Simulation summary

crystal & symmetry & case & method & remark & result \\
\hline
ferroelectric LiTaO3 & R3c & interstitial Fe & r²SCAN & a lower state may be missing; the guest may have taken a host atom's site & unpaired-electron count n$_{unp}$ at a net charge of +5 3; unpaired-electron count n$_{unp}$ at a net charge of +3 5; unpaired-electron count n$_{unp}$ at a net charge of +2 4; unpaired-electron count n$_{unp}$ at a net charge of +1 3; μ_Fe in the PAW sphere at defect charge state q = +5 2.49 Bohr magnetons; μ_Fe in the PAW sphere at defect charge state q = +3 4.10 Bohr magnetons \\
rhombohedral barium titanium oxide & R3m, no. 160 & substitutional Ru on the Ba site & r²SCAN & the spin is unsure & unpaired-electron count n$_{unp}$ at a net charge of +4 0.0; unpaired-electron count n$_{unp}$ at a net charge of +2 2; unpaired-electron count n$_{unp}$ at a net charge of +1 1; unpaired-electron count n$_{unp}$ at a net charge of 0 0.0; unpaired-electron count n$_{unp}$ at a net charge of -1 1; unpaired-electron count n$_{unp}$ at a net charge of -2 0.0 \\
zircon (ZrSiO$_{4}$) & - & substitutional Cu on the Si site & r²SCAN & the spin is unsure & unpaired-electron count n$_{unp}$ at a net charge of 0 3; unpaired-electron count n$_{unp}$ at a net charge of -1 2; unpaired-electron count n$_{unp}$ at a net charge of -2 1; unpaired-electron count n$_{unp}$ at a net charge of -3 0.0; μ_Cu in the PAW sphere at defect charge state q = 0 1.08 Bohr magnetons; μ_Cu in the PAW sphere at defect charge state q = -1 0.95 Bohr magnetons \\